Computed values

AM05 predicts that a sheet of VSnS2Se2 (-1.5% uniaxial strain in its plane, at right angles to a shortest lattice vector) has a work function of 5.5 eV.
LDA gives an atomically thin sheet of TiMoTe4 (uniaxially strained by +2% along a shortest lattice vector) (remark: doubtful) a work function of 5.2 eV.
PBE predicts that an atomically thin sheet of IrRuCl6 (uniaxially strained by +2% along a shortest lattice vector, transverse dimensions unchanged) has a work function of 5.9 eV.
PBE gives an atomically thin sheet of WSeTe a work function of 4.5 eV.
PBEsol gives an atomically thin sheet of HfSnS2Se2 (uniaxially strained by +1.5% along a shortest lattice vector) (remark: doubtful) a work function of 5.9 eV.
revPBE predicts that an atomically thin sheet of ZrSnSe4 has a work function of 5.7 eV.
PBE gives an atomically thin sheet of NbSe2 (both in-plane lattice constants changed by -2.4%) a work function of 5.4 eV.
MS2 predicts that an atomically thin sheet of WPtTe4 has a work function of 4.3 eV.
AM05 predicts that a sheet of C (remark: doubtful) has a work function of 4.4 eV.
PBEsol predicts that an atomically thin sheet of TiZrPTe2 has a work function of 5.0 eV.
PBE predicts that a sheet of PbIn2Te4 has a work function of 5.3 eV.
r2SCAN predicts that a sheet of WTiSe3Te (remark: doubtful) has a work function of 5.6 eV.
PBE predicts that an atomically thin sheet of NbO2 (uniaxially strained by -0.8% along a shortest lattice vector) (remark: doubtful: the cells may differ in a second way, such as a distortion that only some of them made, so their differences needn't come from the stated change) has a work function of 7.0 eV.
LDA gives an atomically thin sheet of NbWS4 a work function of 6.2 eV.
r2SCAN gives an atomically thin sheet of TiMo3Se4Te4 (remark: doubtful) a work function of 5.5 eV.
LDA gives an atomically thin sheet of FeBr2 a work function of 5.1 eV.